Crystal	Case	Functional	Remark	Vibrational frequency ν_min of H (lowest of 3 modes, fixed host) [1/cm]	Middle of the three H normal-mode frequencies in a rigid host [1/cm]	Highest of the three H vibrational frequencies with host atoms fixed [1/cm]
an extra H atom in amorphous Ti47N33O20	in one cell, at the most stable site, with nearby atoms Ti 2.00, Ti 2.00, Ti 2.02, Ti 2.40 Å away	DFT-r2SCAN	a learned potential made the glass	755	958	1205